First-principles data

Task: estimate the DFT-r2SCAN result for Ca<sub>2</sub>BeN<sub>2</sub> (I4/mmm) (partner: Ag(111)).
Answer: r²SCAN adhesion energy per unit area on silver (111) 0.71 J/m^2, ratio of work of adhesion to work of cohesion for the interface with Ag(111) (DFT-r2SCAN) 0.39 and interfacial energy with Ag(111) (r2SCAN) 0.96 J/m^2

Task: estimate the DFT-r2SCAN result for Ca<sub>2</sub>NH (Fd-3m) (partner: Ag(111)).
Answer: r²SCAN adhesion energy per unit area on silver (111) 0.78 J/m^2, ratio of work of adhesion to work of cohesion for the interface with Ag(111) (DFT-r2SCAN) 0.43 and interfacial energy with Ag(111) (r2SCAN) 0.80 J/m^2